First-principles data

monoclinic Pb3S2Se(010) surface (P2_1/m), 8.4 Å film; r2SCAN meta-GGA; mean nearest-neighbour (NN) spacing: 2.755 Å; film thickness (nucleus to nucleus): 6.566 Å; minimum nearest-neighbour distance: 2.720 Å
monoclinic Mg2V2O7 (magnesium pyrovanadate) (C2/m), (110) face, 10.1 Å film; HSE06 hybrid DFT; mean nearest-neighbour (NN) spacing: 1.753 Å; film thickness (nucleus to nucleus): 9.463 Å; minimum nearest-neighbour distance: 1.671 Å
orthorhombic TiSiGe(010) surface (Fdd2), 8.6 Å film; r2SCAN meta-GGA; mean nearest-neighbour (NN) spacing: 2.529 Å; film thickness (nucleus to nucleus): 6.732 Å; minimum nearest-neighbour distance: 2.485 Å
tetragonal Ti2WSi2(101) surface (P4/mbm), 10.6 Å film; r2SCAN meta-GGA; mean nearest-neighbour (NN) spacing: 2.464 Å; film thickness (nucleus to nucleus): 10.11 Å; minimum nearest-neighbour distance: 2.347 Å
trigonal Ru3Ir2Ni(11-20) surface (P3m1), 5.4 Å film; r2SCAN meta-GGA; mean nearest-neighbour (NN) spacing: 2.489 Å; film thickness (nucleus to nucleus): 3.896 Å; minimum nearest-neighbour distance: 2.430 Å
monoclinic Pt4CuGa(100) surface (C2/m), 11.0 Å film; r2SCAN meta-GGA; mean nearest-neighbour (NN) spacing: 2.594 Å; film thickness (nucleus to nucleus): 8.897 Å; minimum nearest-neighbour distance: 2.564 Å
tetragonal Fe4Pt5Ni4(101) surface (I4/m), 10.3 Å film; GGA-PBEsol; mean nearest-neighbour (NN) spacing: 2.479 Å; film thickness (nucleus to nucleus): 9.815 Å; minimum nearest-neighbour distance: 2.388 Å
tetragonal RuPt5Pd4(101) surface (P4/mmm), 10.8 Å film; r2SCAN meta-GGA; mean nearest-neighbour (NN) spacing: 2.670 Å; film thickness (nucleus to nucleus): 10.34 Å; minimum nearest-neighbour distance: 2.572 Å